When CrTa5 (C2/m) (uniaxial ε_[001] = +2%, ε⊥ = 0) is calculated with r²SCAN, the density of electronic states g(E) within roughly 0.2 eV on either side of the Fermi level is 1.151 states/eV per atom, the energy difference ΔE with respect to the unstrained lattice is 5.808 meV/atom and the tension-positive uniaxial stress is 5.367 GPa. When CdLaYAl (F-43m) is calculated with MS1, the density of electronic states g(E) within roughly 0.2 eV on either side of the Fermi level is 0.731 states/eV per atom and the mean carrier speed at the Fermi energy is 3.402 10⁵ m/s. When B2 AlCo is calculated with r²SCAN, the density of electronic states g(E) within roughly 0.2 eV on either side of the Fermi level is 0.399 states/eV per atom and the mean carrier speed at the Fermi energy is 3.132 10⁵ m/s. When Ag3GaLa (Cm) is calculated with GGA-PBEsol, the density of electronic states g(E) within roughly 0.2 eV on either side of the Fermi level is 0.460 states/eV per atom, the Hill-averaged shear modulus GH is 13.84 GPa, the E_Hill is 39.23 GPa, the direction-averaged Drude plasma frequency is 3.968 eV, the orientation-averaged ρλ product is 17.50 10⁻¹⁶ Ω m² and the Hill-averaged Poisson ratio is 0.417. When HfPt2Se4Te2 (P-3m1) is calculated with HSE06 (remark: doubtful), the density of electronic states g(E) within roughly 0.2 eV on either side of the Fermi level is 0.150 states/eV per atom. We ran LDA on Se2Ta (R-3m) and found that its density of electronic states g(E) within roughly 0.2 eV on either side of the Fermi level is 0.564 states/eV per atom and its mean carrier speed at the Fermi energy is 4.807 10⁵ m/s. When Pt2Ru4TaW (C2/m) is calculated with LDA, the density of electronic states g(E) within roughly 0.2 eV on either side of the Fermi level is 0.741 states/eV per atom. When IrRh3 (Pm-3m) (-1.5% [001] uniaxial strain) is calculated with GGA-PBEsol, the density of electronic states g(E) within roughly 0.2 eV on either side of the Fermi level is 1.221 states/eV per atom, the mean carrier speed at the Fermi energy is 5.222 10⁵ m/s, the energy difference ΔE with respect to the unstrained lattice is 3.725 meV/atom and the tension-positive uniaxial stress is -5.827 GPa. We ran MS-B86bl on AuNb (P4/nmm) and found that its density of electronic states g(E) within roughly 0.2 eV on either side of the Fermi level is 0.820 states/eV per atom and its mean carrier speed at the Fermi energy is 4.983 10⁵ m/s. We ran HSEsol on Ni2TaTi3 (Fmm2) and found that its density of electronic states g(E) within roughly 0.2 eV on either side of the Fermi level is 0.759 states/eV per atom. When LaGa6 (P4/mmm) is calculated with BLYP, the density of electronic states g(E) within roughly 0.2 eV on either side of the Fermi level is 0.228 states/eV per atom. We ran GGA-PBEsol on Al3PdPt2 (P4/mmm) and found that its density of electronic states g(E) within roughly 0.2 eV on either side of the Fermi level is 0.312 states/eV per atom, its Hill-averaged shear modulus GH is 49.01 GPa, its E_Hill is 135.4 GPa, its elastic stiffness coefficient c11 is 214.2 GPa, its elastic stiffness coefficient c12 is 179.2 GPa and its elastic stiffness coefficient c13 is 176.5 GPa.